Computed values

GGA-PBEsol gives polar orthorhombic (Pca21) HfO2 with C on 3.12% of the cation sites (stress-free, one Hf31CO64 SQS, homogeneous ferroelectric reversal along the tetragonal-mediated path) (remark: not checked against measurements; the tetragonal structure is distorted) an energy barrier for polarization reversal of 96.4 meV per formula unit, an energy difference between the reversed and initial states at fixed dopant positions of 0.0 meV per formula unit and a Ps = ΔP/2 along the c axis of 52.0 μC/cm2.